Formula, Space group, System, measured, Method, Remark, Result
rock-salt CeN, -, "P incorporated on the N sublattice, 25% P substitution", -, DFT (PBEsol), -, max. atomic spin moment m_s 0.271 Bohr magnetons; DOS within ~0.4 eV of E_F 2.327 states/eV per atom; degree of spin polarisation around E_F 21.39 %
MnSn4Te2Se3, "Cm, monoclinic", -, -, DFT (PBEsol), -, max. atomic spin moment m_s 4.187 Bohr magnetons; alloy formation enthalpy from the I4 parent compounds MnSn4Te5 and MnSn4Se5 19.15 meV per atom
Ti4MoC5, "R-3m, rhombohedral", "N incorporated on the C sublattice (site 1 of 3), on 1 of 20 sublattice sites", -, HSE06 hybrid DFT, -, DOS within ~0.4 eV of E_F 0.208 states/eV per atom
Mg2Pt3Si, R-3m, -, -, DFT (PBEsol), -, elastic stiffness c33 310.6 GPa; elastic stiffness c44 49.25 GPa; Poisson's ratio from the Hill-averaged bulk and shear moduli 0.305; polycrystalline longitudinal elastic wave velocity v_l 4.803 km s⁻¹; v_t (polycrystal) 2.542 km s⁻¹; elastic Debye temperature θ_D 336.4 K
TaNb2SiC4, P3m1, -, -, r2SCAN+SOC, -, DOS within ~0.4 eV of E_F 0.395 states/eV per atom
Ir8Pd (110) surface, "I4/mmm, tetragonal", t_film = 11.5 Å, -, PBEsol+DMFT, -, largest persistent d-electron local moment in the paramagnet 0.044 Bohr magnetons; largest instantaneous d-electron local moment 0.852 Bohr magnetons; quasiparticle mass enhancement 1.006
ordered In0.75Ga0.25S, "Cm, monoclinic", -, -, rev-vdW-DF2, -, V/N 25 Å³/atom
Cd3S2Te (100) surface, "Imm2, orthorhombic", t_film = 8.5 Å, -, HISS+SOC, -, computed energy gap 2.8 eV
Ti4WRu3, "P4/mmm, tetragonal", -, -, SG4, doubtful: it includes the strain energy of another functional's geometry, E_f -0.5 eV per atom
CoAg3Zn4 (110) surface, "P4/mmm, tetragonal", t_film = 4.0 Å, -, HSE06 hybrid DFT, -, computed energy gap 0.0 eV
Cu3Au-type Pd3Sn, -, -, -, HISS, -, computed E_LUMO − E_HOMO 0.000 eV
Ga3Al4N7, "Cm, monoclinic", "Fe incorporated on the Ga sublattice (site 3 of 3), on 1 of 6 sublattice sites", -, MACE-MPA-0 (machine-learned potential), -, ΔE_sub 2.3 eV
Cd4HgSSe4, Imm2, "(100) surface, 4.3 Å film", -, PET-OMat-S (machine-learned potential), -, surface energy 0.2 J/m²
Rh7Ni2 (0001) surface, "P-31m, trigonal", t_film = 12.8 Å, -, PBEsol+DMFT, -, largest persistent d-electron local moment in the paramagnet 0.335 Bohr magnetons; largest instantaneous d-electron local moment 1.320 Bohr magnetons; quasiparticle mass enhancement 1.492
MnPd4Al5 (101) surface, "P4/mmm, tetragonal", t_film = 11.8 Å, -, DFT-LDA, -, DOS within ~0.2 eV of E_F 0.464 states/eV per atom; degree of spin polarisation around E_F -19.59 %; max. atomic spin moment m_s 2.741 Bohr magnetons
FeCo4 (100) surface, "I4/m, tetragonal", t_film = 9.4 Å, -, HSE06 hybrid DFT, -, WF 4.0 eV
1T-PtSe2, P-3m1, "Sc substituting for Pt, 1 in 9", -, r2SCAN+rVV10, doubtful: it includes the strain energy of another functional's geometry, ΔE_sub -2.6 eV
Y6Si2PTe3, "C2/m, monoclinic", "neutral Si vacancy, 36-atom host supercell, chemical potentials taken from the elemental phases", -, vdW-DF3-opt1, doubtful: it includes the strain energy of another functional's geometry, defect formation energy 2.4 eV
Ta2RuPt, C2/m, -, -, r2SCAN meta-GGA, -, V/N 16 Å³/atom
Ca5MgSe6, "P-62m, hexagonal", -, -, DFT (PBEsol), -, E_f -1.8 eV per atom
Bi5SbS2Te7, Cm, "sheet, 2 layers", -, DFT-LDA, -, ionization potential (IP) 5.4 eV
CsCuCdS2, "Cmme, orthorhombic", -, -, PET-OMAD-S (machine-learned potential), -, V/N 26 Å³/atom
NbCoTe2, P3m1, "sheet, 2 layers", -, HSE06+D3(BJ), doubtful, EA 5.0 eV
In4PAs2Sb, P-42m, "neutral As-on-P antisite, 32-atom cell", -, r2SCAN meta-GGA, -, average outward displacement of the defect's nearest neighbors 0.065 angstrom; maximum host-atom displacement Δr_max 0.065 angstrom
In3AlN2As2, Cm, "(010) surface, 5.5 Å film", -, HSE06 hybrid DFT, -, EA 4.1 eV
YLu3Ni16Cd4, "P-43m, cubic", -, -, DFT (PBEsol), -, E_f -0.4 eV per atom
Y6Sb5Se (010) surface, "C2/m, monoclinic", t_film = 6.4 Å, -, MACE-MPA-0 (machine-learned potential), -, surface energy 1.1 J/m²
TiMo5Al2, P-4m2, "Ge substituting for Al, 1 in 8", -, vdW-DF2, doubtful: it includes the strain energy of another functional's geometry, ΔE_sub 0.7 eV
TiMo2Si2C5, "R3m, rhombohedral", "In incorporated on the Ti sublattice, on 1 of 4 sublattice sites", -, DFT (PBEsol), -, ΔE_sub 3.1 eV
black P, "Cmce, orthorhombic", -, "bulk modulus = 30.4 GPa (black, 298 K, isothermal)", DFT-LDA, -, compression modulus 39 GPa
GaTaO4, Pbcn, -, -, MACE-MPA-0 (machine-learned potential), -, V/N 11 Å³/atom
Mn3V3Si2, "Pn-3m, cubic", -, -, MACE-MPA-0 (machine-learned potential), -, elastic Debye temperature θ_D 348.6 K